Simulation summary

* Ga2AlP2Sb [I-4m2]: r2SCAN meta-GGA volume per atom 22.9 Å3/atom
* SiC [P-6m2], -0.5% uniaxial strain along [11-20]: rev-vdW-DF2 calculated bandgap energy 1.61 eV; vs measured: unstrained SiC (4H, P63mc): band gap = 3.26 eV (below 5 K)
* Hf2ZrAlC4 [Pmmm]: PET-OMAD-S (machine-learned potential) (remark: without LO-TO splitting) ω_max(Γ) 698 cm-1
* TaFeF6 [Fm-3m], -1% axial strain in the [001] direction: r2SCAN+rVV10 electronic DOS in a window of about ±0.2 eV centered on the Fermi energy 0.394 states/eV per atom, spin polarization near the Fermi level -100 %, maximum spin magnetic moment on a single atom 3.416 Bohr magnetons, energy relative to the unstrained structure -17.42 meV per atom, uniaxial stress (tension positive) -0.960 GPa
* ScIn2AlN4 [Cmmm]: DFT (PBEsol) (remark: doubtful) average electronic part of the relative permittivity 8.617, n_avg (long-wavelength limit, mean over directions) 2.936
* ordered Si1.5Ge0.5C [Cm]: optPBE-vdW electronic DOS in a window of about ±0.4 eV centered on the Fermi energy 0.148 states/eV per atom
* MgAgAs-type PtTiGe, +1% axial strain in the [001] direction: PET-OMat-S (machine-learned potential) (remark: without LO-TO splitting) ω_max(Γ) 234 cm-1
* Cu3RhHf2 [P4mm]: HSE06 hybrid DFT volume per atom 15.5 Å3/atom
* Ru3CaB2 [P6/mmm], same cell size and shape as CaCo3B2: HSE06 hybrid DFT calculated bandgap energy 0.00 eV
* Nb2V2Au3 [P3m1]: PET-OMat-S (machine-learned potential) (remark: not the ground state) formation energy from the elements 0.15 eV atom⁻¹
* Pb5SSe4 [R3m]: SCAN (remark: doubtful: it includes the strain energy of another functional's geometry) formation energy from the elements -0.42 eV atom⁻¹
* CdMgSi2As4 [I-4], -2.4% axial strain in the [110] direction: r2SCAN meta-GGA energy relative to the unstrained structure 3.667 meV per atom, uniaxial stress (tension positive) -2.088 GPa